First-principles data

HSE run on Ga5InP6 (space group R3), neutral point defect P(i), 24-atom cell, from the pure elements (remark: doubtful: it includes the strain energy of another functional's geometry) finished: formation energy E_f = 3.27 eV
r²SCAN run on Ni3Sc2Y(110) surface (space group P4/mmm), 4.5 Å film finished: mean NN distance = 2.480 Å, height difference between the highest and lowest nuclei in the film = 2.604 Å, shortest interatomic distance = 2.426 Å
HSE12 run on CdCl6CrTl(11-20) surface (space group P312), 6.5 Å film finished: electron affinity (EA) = 4.79 eV
PET-OMat-S (machine-learned potential) run on PRbZn (space group P63/mmc) finished: C44 = 12.57 GPa, Poisson's ratio (Voigt–Reuss–Hill average) = 0.232, longitudinal sound velocity vl (polycrystalline) = 4.165 km/s, transverse wave speed cT in a polycrystalline solid = 2.459 km/s, Debye temperature from elastic constants = 270.4 K